Simulation summary

Task: estimate the HSE06 ΔSCF on r²SCAN+rVV10 geometries result for an O atom (bonded to C, and to Ti of the surface) of intact adsorbed acetic acid on clean anatase TiO₂(101) (adsorbed at a surface density of 0.86 × 10¹⁴ per cm²) (remark: not checked against measurements).
Answer: O 1s binding energy minus that of O bonded to C in gaseous AcOH -0.23 eV

Q: What does PBEsol ΔSCF on r²SCAN+rVV10 geometries give for an O atom (bonded to H and C) of intact adsorbed EtCOOH on Ge(100)-p(2×2) (clean, buckled dimers) (adsorbed at a surface density of 0.78 × 10¹⁴ per cm²) (remark: not checked against measurements; less sure, as electrons probably drifted into a level that the hole pulls down)?
A: The core-level O 1s binding-energy shift (relative to O bonded to H and C in gaseous EtCOOH) is -1.35 eV.

Q: What does HSE06 ΔSCF give for an O atom (bonded to 2 Ga at 1.88 to 1.94 Å and 1 Zn at 1.93 Å; 2.9 Å from the defect's centre; 3.5 Å into the amorphous InGaZnO4 from the interface) at an O vacancy with added 2 Cl (charge 0; 1.9 Å into the amorphous InGaZnO4 from the interface) in a stack of a-SiO₂-coated a-InGaZnO₄ (model structure 2) (remark: atoms' shifts narrowly missed their lab check; one small model of the interface; includes a wider rearrangement of the stack)?
A: The O 1s CLS vs. mean BE inside defect-free a-InGaZnO₄ is 0.31 eV.

Q: What does PBEsol ΔSCF on r²SCAN geometries give for a pair made of Sn replacing Ga and In replacing Ga (Sn_Ga–In_Ga) in monoclinic Ga₂O₃ (charge +1, on the Ga site with 6 O at 1.94 to 2.07 Å, atom: O with 2 Ga at 1.89 to 2.12 Å, 1 Sn at 2.10 Å and 1 In at 2.19 Å, 2.1 Å from the defect) (remark: such values missed their lab check)?
A: The ΔEB(O 1s) relative to the same site in the perfect lattice is 0.58 eV and the O 1s core-level shift with respect to the site-averaged pristine bulk value is 0.69 eV.

Q: What does PBEsol ΔSCF on r²SCAN+rVV10 geometries give for an O atom (in CHO2; bonded to C, and to Hf of the surface) of reacted HCOOH (split into CHO2 (on Hf) and H (on N)) on monoclinic HfO₂(001) after amination, with bridge-bonded NH₂ at 3.8 nm⁻² and bridge-bonded OH at 3.8 nm⁻² (adsorbed at a surface density of 0.95 × 10¹⁴ per cm²) (remark: not checked against measurements; the surface is metastable, as it has a lower form; other products may be lower)?
A: The O 1s binding energy minus that of O bonded to C in gaseous HCOOH is -1.89 eV.

Task: estimate the PBEsol ΔSCF on HSE06 geometries result for an O atom (bonded to 3 Hf at 2.03 to 2.11 Å; 2.5 Å from the defect's centre; 3.4 Å into the amorphous HfO2 from the interface) at interstitial O (charge -2; 2.8 Å into the amorphous HfO2 from the interface) in a stack of non-crystalline HfO₂ layer over a non-crystalline SiO₂ underlayer (remark: atoms' shifts narrowly missed their lab check; one small model of the interface; includes a wider rearrangement of the stack; atoms move off their sites).
Answer: ΔBE (O 1s, same atom, with defect minus without) -0.10 eV, initial-state O 1s binding energy shift relative to the same atom in the defect-free structure -0.34 eV and ΔEB^final(O 1s), screening term only, vs. the same atom without the defect 0.24 eV

Task: estimate the HSE06 ΔSCF result for an O atom (bonded to 2 Si at 1.72 to 1.80 Å and 1 Ga at 1.96 Å; 0.8 Å from the defect's centre; 1.4 Å into the amorphous SiO2 from the interface at the N face (000-1) of GaN) at an O vacancy (charge +2; 1.7 Å into the amorphous SiO2 from the interface at the N face (000-1) of GaN) in a stack of SiO2 on the polar faces of GaN (remark: atoms' shifts narrowly missed their lab check; one small model of the interface; atoms move off their sites).
Answer: ΔBE (O 1s, same atom, with defect minus without) 3.85 eV

Q: What does LAK ΔSCF on r²SCAN geometries give for an O atom (neighbours In at 2.08 Å (which has 5 O), In at 2.09 Å (5 O), In at 2.19 Å (5 O), In at 2.39 Å (6 O)) in amorphous In-Ga-Zn oxide (In:Ga:Zn = 10:1:1) (defect-free, quenched sample 5) (remark: not checked against measurements; a learned potential made the glass)?
A: The EB(O 1s) − ⟨EB(O 1s, defect-free film)⟩ is 0.64 eV.